Calculated properties

Co₃Al in Fm3̄m; OFR2; density of states within about 0.2 eV of the Fermi energy 0.932 states/eV per atom; average Fermi velocity 2.814 10⁵ m/s; spin polarization around the Fermi energy -59.75 %; maximum spin magnetic moment on a single atom 1.771 μB
Ir₂BiSbP₂ in P2₁; r2SCAN; reciprocal of the direction-averaged inverse hole effective mass 0.419 m_0; highest zone-center phonon frequency of the computed cell 462.6 1/cm; ΔH_mix relative to IrSbP (P21/c) and IrBiP (P21/c) 8.903 meV per atom